Simulation summary

* ScFeSi (I4/mmm), (100) surface, 3.8 Å film: PBEsol density of electronic states g(E) within roughly 0.2 eV on either side of the Fermi level 1.106 states/eV per atom, spin polarization near the Fermi level -30.07 %, largest on-site spin moment 2.123 Bohr magnetons
* YScZnIn (F-43m): PET-OMat-S (machine-learned potential) longitudinal sound velocity vl (polycrystalline) 4.207 km/s, polycrystalline shear wave velocity 2.208 km/s, Debye temperature from elastic constants 259.1 K